LiAlS2O8 (C2/m, #12) was studied in r2SCAN, where its formation energy equals -2.00 eV per atom. Within r2SCAN, SrB2H6 (R-3) is found to have a formation energy of -0.41 eV per atom. Within r²SCAN+rVV10, In3CuI4 (I-43m, #217) is found to have a formation energy of -0.38 eV per atom. Within r²SCAN+rVV10, CsCl-type LaHg (Pm-3m) is found to have a formation energy of -0.59 eV per atom. Within rev-vdW-DF2, InS (C2/m, #12) is found to have a formation energy of -0.54 eV per atom. Measurements on InS (Pnnm) find a formation enthalpy of -33 kcal/mol, or -0.716 eV/atom (298 K). BeCaSiO4 (I-4, #82) was studied in r2SCAN, where its formation energy equals -3.17 eV per atom. Within r2SCAN, Hg3As2O6 (P312, #149) is found to have a formation energy of -0.91 eV per atom. Within r²SCAN+rVV10, RbBr3 (P4/mmm) is found to have a formation energy of -0.94 eV per atom. As measured, RbBr3 (Pnma) has a formation enthalpy of -100 kcal/mol (298 K). Al2Be2Cu2Co3 (I4/mmm, #139) was studied in PBEsol, where its formation energy equals -0.38 eV per atom. Within r²SCAN+rVV10, TiCu3NaSe4 (P-43m, #215) is found to have a formation energy of -0.77 eV per atom. La2HgH2 (I4/mmm) was studied in r2SCAN, where its formation energy equals -0.68 eV per atom. Within r²SCAN+rVV10, SnSrGeSe3S (Cc, #9) is found to have a formation energy of -1.00 eV per atom. Within r2SCAN, FeTa4P (P4/mcc, #124) is found to have a formation energy of -0.38 eV per atom. CoLaH3 (Pm-3m, #221) was studied in r2SCAN, where its formation energy equals -0.41 eV per atom. CoLaGe (P4/nmm, #129) was studied in PBEsol, where its formation energy equals -0.64 eV per atom. Mg2PBr (Pna21, #33) was studied in r²SCAN+rVV10, where its formation energy equals -0.97 eV per atom. Pt2Pr3 (R-3, #148) was studied in r²SCAN+rVV10, where its formation energy equals -0.96 eV per atom. BiLi7O6 (R3, #146) was studied in r2SCAN, where its formation energy equals -1.81 eV per atom. Within r²SCAN+rVV10, kalsilite AlKSiO4 (P31c, #159) is found to have a formation energy of -3.06 eV per atom. Measurements on AlKSiO4 (kalsilite, P63) find a formation enthalpy of -2131.4 kJ/mol, or -3.1557 eV/atom (298.15 K). Within PBEsol, NaN3 (C2/m, #12) is found to have a formation energy of -0.15 eV per atom. As measured, NaN3 (R-3m) has a formation enthalpy of 22 kJ/mol, or 0.057 eV/atom (298 K). Within r²SCAN+rVV10, Hf2GeTe2 (P-3m1, #164) is found to have a formation energy of -0.86 eV per atom. Within rev-vdW-DF2, SnInSeCl (Pmn21, #31) is found to have a formation energy of -0.72 eV per atom. Na2O2 (P4/mbm, #127) was studied in r²SCAN+rVV10, where its formation energy equals -1.17 eV per atom. As measured, Na2O2 (P-62m) has a formation enthalpy of -504.6 kJ/mol (298 K). InCdBa2 (Fm-3m, #225) was studied in LDA, where its formation energy equals -0.40 eV per atom. Within PBEsol, CuNiBaP2 (I-4m2, #119) is found to have a formation energy of -0.70 eV per atom. Nb3AcK2O9 (P4/mmm, #123) was studied in r2SCAN, where its formation energy equals -2.95 eV per atom. Within r²SCAN+rVV10, CsGeH3 (Cm, #8) is found to have a formation energy of -0.20 eV per atom. AgSbO3 (Fd-3m) was studied in r²SCAN+rVV10, where its formation energy equals -1.20 eV per atom. Th2Tc3Ga (R-3m) was studied in PBEsol, where its formation energy equals -0.26 eV per atom. Within r²SCAN+rVV10, PdRb2I6 (I4/mmm, #139) is found to have a formation energy of -0.87 eV per atom. Within r²SCAN+rVV10, AgSiF5 (I-4, #82) is found to have a formation energy of -2.76 eV per atom. Within r2SCAN, ScNiC2 (Amm2) is found to have a formation energy of -0.39 eV per atom.